Calculated properties

* Na₂CaP₄O₁₂ (space group P4/nbm), CB electrons: r2SCAN + SOC thermoelectric power at 900 K and a carrier density of 1e+18 cm⁻³ -553 μV/K, thermoelectric power at 900 K and a carrier density of 1e+19 cm⁻³ -356 μV/K, thermoelectric power at 900 K and a carrier density of 1e+20 cm⁻³ -173 μV/K
* Zn4InAs3 (space group R-3m), electrons: r2SCAN + SOC (remark: The undoped crystal's own electrons and holes change the coefficient by 10 μV/K or more up to 10²¹ per cm³ at 300 K, up to 10²¹ at 600 K and up to 10²¹ at 900 K, and the second set's often at heavier doping and lower temperature too. Those values hang on the overlap, and on giving electrons and holes the same relaxation time. r2SCAN can close a real gap. HSE06 gives these bands no gap) thermoelectric power at 900 K and a carrier density of 1e+18 cm⁻³ -17 μV/K, thermoelectric power at 900 K and a carrier density of 1e+19 cm⁻³ -17 μV/K, thermoelectric power at 900 K and a carrier density of 1e+20 cm⁻³ -19 μV/K, thermoelectric power at 900 K and a carrier density of 1e+21 cm⁻³ -29 μV/K
* Li₂IrGa (space group F4̄3m), CB electrons: r2SCAN + SOC (remark: The undoped crystal's own electrons and holes change the coefficient by 10 μV/K or more up to 10²¹ per cm³ at 300 K, up to 10²¹ at 600 K and up to 10²¹ at 900 K, and the second set's often at heavier doping and lower temperature too. Those values hang on the overlap, and on giving electrons and holes the same relaxation time. HSE06 gives these bands no gap) thermoelectric power at 900 K and a carrier density of 1e+18 cm⁻³ -13 μV/K, thermoelectric power at 900 K and a carrier density of 1e+19 cm⁻³ -13 μV/K, thermoelectric power at 900 K and a carrier density of 1e+20 cm⁻³ -13 μV/K, thermoelectric power at 900 K and a carrier density of 1e+21 cm⁻³ -12 μV/K
* Li8CeO6 (space group R-3), holes: HSE06 + SOC thermoelectric power at 900 K and a carrier density of 1e+18 cm⁻³ 847 μV/K, thermoelectric power at 900 K and a carrier density of 1e+19 cm⁻³ 648 μV/K, thermoelectric power at 900 K and a carrier density of 1e+20 cm⁻³ 450 μV/K, thermoelectric power at 900 K and a carrier density of 1e+21 cm⁻³ 252 μV/K